{"formula": "Pd-Ag-Al compound Pd5AgAl6", "sg": "P2/m, No. 10", "xc": "r2SCAN", "C44 [GPa]": 86.6, "C55 [GPa]": 27.2, "C66 [GPa]": 88.6, "C15 [GPa]": -0.9, "C25 [GPa]": 0.5, "C35 [GPa]": -0.6}